Computed values

LDA gives a two-dimensional structure of Sn<sub>2</sub>Ge<sub>2</sub>P<sub>2</sub>IBr (remark: doubtful: it includes the strain energy of another functional's geometry) a mixing energy relative to isostructural SnGePI and SnGePBr sheets of 1.047 meV per atom.